Compound  System  Method  Remark  Result
amorphous In-Ga-Zn oxide (In:Ga:Zn = 3:2:1)  O atom (bonded to 2 In and 2 Ga at 1.93 to 2.46 Å), defect-free, quenched sample 8  LAK on r2SCAN geometries  such values missed their lab check; a learned potential made the glass  quadrupole coupling C_Q of ¹⁷O 2.63 MHz
the aqueous cleavage of the Ge-Si bond of Ge(OH)3-SiH3 (a cluster model of SiGe) by OH⁻ with N(CH3)4⁺  3 further explicit waters, etchant at 1 mol/L, its parts already together, associative path  ωB97M-V/SMD//B3LYP-D4  this method missed its lab check; ωB97M-V's barriers for Ge and SiGe are far above those from measured etch rates  Gibbs energy barrier at 25 °C (largest rise from the reactants or any minimum reached first) 80.9 kJ/mol; log10 of the Eyring rate per bond in s⁻¹ (25 °C, 1 mol/L of preassociated etchant) -1.4
non-crystalline In-Ga oxide of metal composition In:Ga = 2:1  In atom (bonded to 6 O at 2.11 to 2.25 Å), defect-free, quenched sample 5  LAK on r2SCAN geometries  such values missed their lab check, which had only other elements; a learned potential made the glass  quadrupole coupling C_Q of ¹¹⁵In 186 MHz
shorted capacitor of polar (Pca21) Hf0.5Zr0.5O2 (001) on Ti-ended TiN(111) and under RuAl(110)  8 cation planes thick, ordered alloy, rock-salt TiN and CsCl-type RuAl strained to fit the film, abrupt single-domain model, polarization counted from cubic fluorite, polarized toward the top interface  PBEsol on r2SCAN+rVV10 geometries  not checked against measurements  out-of-plane electric field in the film (negative if it opposes the polarization) 4.4 MV/cm
bare (110) surface of GaAs  etch step ClF3(g) → ClF (on 1 As) + 2 F (each on 1 Ga) (ClF3 breaking its Cl-F bond), 1.35 nm² cell  r2SCAN+rVV10  its k-points omit Γ, so the gap may be too wide  highest occupied level of the slab (before the step, relative to vacuum) -5.54 eV; lowest unoccupied level of the slab (before the step, relative to vacuum) -3.86 eV
gaseous BCl2(OSiH3)  name: dichloro(siloxy)borane  binary-encounter-Bethe (BEB) theory on G0W0 levels//ωB97X-D3(BJ)  not checked against measurements  total electron-impact ionization cross section at 100 eV 13.2 Å²; total electron-impact ionization cross section at 200 eV 10.4 Å²; total electron-impact ionization cross section at 500 eV 6.00 Å²; total electron-impact ionization cross section at 1000 eV 3.62 Å²
individual gallium adatom on the surface of monolayer 1T-HfS2  -  DFT (PBEsol)  the same calculation in r2SCAN+rVV10 missed its lab check on barriers  hopping diffusion barrier in the easiest direction 0.170 eV
vapor-phase ligand metathesis of MoBr4 with SiH(CH3)3 giving MoHBr3 and SiBr(CH3)3  -  transition-state theory with Eckart tunneling on ωB97M-V//ωB97X-D3(BJ)  not checked against measurements  log10 of the rate constant in cm³ molecule⁻¹ s⁻¹ (100 °C, high-pressure limit) -24.1; log10 of the rate constant in cm³ molecule⁻¹ s⁻¹ (200 °C, high-pressure limit) -22.1; log10 of the rate constant in cm³ molecule⁻¹ s⁻¹ (300 °C, high-pressure limit) -20.7; log10 of the rate constant in cm³ molecule⁻¹ s⁻¹ (400 °C, high-pressure limit) -19.8
Mg monomer at a close-packed step on Ta(110)  -  r2SCAN+rVV10  this method missed its lab check on metal adatoms; the slab's magnetism may be an artefact  adsorption energy at the step's foot, from the free atom (negative if bound) -2.727 eV
non-crystalline In-Ga oxide of metal composition In:Ga = 1:5  O atom (bonded to 3 Ga at 1.88 to 1.90 Å), defect-free, quenched sample 6  LAK on r2SCAN geometries  such values missed their lab check; a learned potential made the glass  quadrupole coupling C_Q of ¹⁷O 5.60 MHz
reactant complex of the gas-phase reaction MoH2Cp2 + HOSiH2OSiH2OH → MoH(OSiH2OSiH2OH)Cp2 + H2  singlet; path: direct proton transfer from the second OH; second reactant: a molecular model of a pair of neighbouring silanols; surface modeled: silica  r2SCAN-D4//ωB97X-D3(BJ)  not checked against measurements  enthalpy at 298 K relative to the separated reactants -58.4 kJ/mol
gaseous dioxane  name: 1,4-dioxane  G0W0@ωB97X-D3(BJ)//ωB97X-D3(BJ)  -  binding energy of occupied level 7 (counted from the highest, with levels of like energy grouped) 14.1 eV; binding energy of occupied level 8 (counted from the highest, with levels of like energy grouped) 15.6 eV; binding energy of occupied level 9 (counted from the highest, with levels of like energy grouped) 16.3 eV; binding energy of occupied level 10 (counted from the highest, with levels of like energy grouped) 16.5 eV; binding energy of occupied level 11 (counted from the highest, with levels of like energy grouped) 17.3 eV; binding energy of occupied level 12 (counted from the highest, with levels of like energy grouped) 19.5 eV